DFT results

rhombohedral C₂CaHf₃N₂ (space group R3̄m, #166) by r2SCAN => D_calc 10.21 g/cc, energy relative to competing phases 21 meV atom⁻¹, cohesion energy 7.18 eV per atom, total DOS at the Fermi energy 0.09 per eV per atom
hexagonal hafnium mononitride (space group P6₃/mmc, #194) by r2SCAN => D_calc 13.77 g/cc, energy relative to competing phases 29 meV atom⁻¹, cohesion energy 7.46 eV per atom, total DOS at the Fermi energy 0.20 per eV per atom; vs experiment: HfN (Fm-3m): density = 14 g/cm³; HfN (NaCl type, Fm-3m): cohesive energy = 7.99 eV per atom
Rh11VO18 (space group P3) by r2SCAN+U => D_calc 7.72 g/cc, energy relative to competing phases 19 meV atom⁻¹
tetragonal copper thiophosphate (space group I4̄2m, #121) by r2SCAN => D_calc 4.23 g/cc, energy relative to competing phases 6 meV atom⁻¹, cohesion energy 3.73 eV per atom
monoclinic O₆Rh₃Y (space group C2/m, #12) by r2SCAN => D_calc 6.61 g/cc, energy relative to competing phases 62 meV atom⁻¹, cohesion energy 5.36 eV per atom
rhombohedral As₃BeGa₄Na₂Ni (space group R3m, #160) by r2SCAN => D_calc 4.83 g/cc, energy relative to competing phases 142 meV atom⁻¹, cohesion energy 3.10 eV per atom, total DOS at the Fermi energy 0.24 per eV per atom
MnGeP2 (space group I-42d) by r2SCAN => D_calc 3.82 g/cc, energy relative to competing phases 52 meV atom⁻¹, cohesion energy 3.75 eV per atom
Sc2Sb (space group P4/nmm) by r2SCAN+rVV10 => D_calc 5.09 g/cc, energy relative to competing phases -31 meV atom⁻¹, cohesion energy 4.66 eV per atom, total DOS at the Fermi energy 0.62 per eV per atom
cubic Re₂TaW (space group Fm3̄m, #225) by r2SCAN => D_calc 19.45 g/cc, cohesion energy 7.97 eV per atom, total DOS at the Fermi energy 0.521 per eV per atom
tetragonal In₂PtSe₄ (space group I4/m, #87) by r2SCAN+rVV10 => D_calc 6.76 g/cc, energy relative to competing phases 30 meV atom⁻¹, cohesion energy 3.74 eV per atom
monoclinic Al₄AsSb₃Te₄Zn₄ (space group Pm, #6) by r2SCAN+rVV10 => D_calc 4.93 g/cc, energy relative to competing phases 21 meV atom⁻¹, cohesion energy 3.11 eV per atom
hexagonal Ga₂GeN₄O₃Sn₂ (space group P6₃/mmc, #194) by r2SCAN => D_calc 6.67 g/cc, cohesion energy 4.35 eV per atom
hexagonal In₃NiRhRuZr₃ (space group P6̄, #174) by r2SCAN => D_calc 8.77 g/cc, cohesion energy 5.06 eV per atom, total DOS at the Fermi energy 0.758 per eV per atom
SrPo (space group Fm-3m) by r2SCAN+rVV10 => D_calc 6.23 g/cc, energy relative to competing phases -368 meV atom⁻¹, cohesion energy 3.96 eV per atom; vs experiment: density = 6.3 g/cm³ (halite type)
Sn3I4Cl2 (space group Pnma) by rev-vdW-DF2 => D_calc 5.00 g/cc, energy relative to competing phases 24 meV atom⁻¹
orthorhombic O₄TiW (space group Cmmm, #65) by r2SCAN+U => D_calc 7.41 g/cc, energy relative to competing phases 20 meV atom⁻¹